Calculated properties

Compound; System; Theory; Aluminum-27 nuclear quadrupole coupling eQV_zz/h [MHz]; Spin-up minus spin-down electron count in the atom's Voronoi cell [electrons]
c-In2O3; aluminum-molybdenum pair (Al_In–Mo_In), charge +2, spin 1/2, on the In site with 6 O at a mean 2.18 Å and the In site with 6 O at a mean 2.19 Å, about C1 symmetry, nucleus: Al with 5 O at 1.83 to 1.97 Å, part of the defect, 3.53 Å from the atom with the most spin; PBEsol on HSE06 geometries; 5.71; 0.001